At the PBEsol level, AgCu3Se8Zn2Zr2 in No. 5 shows a lowest photon energy hν with α ≥ 10 μm⁻¹ of 1.736 eV, an optical reflectance for 589 nm light of 42.21 %, a n at 589 nm of 4.213, a k at 589 nm of 1.409, a n at 193 nm of 1.899 and a k at 193 nm of 1.613.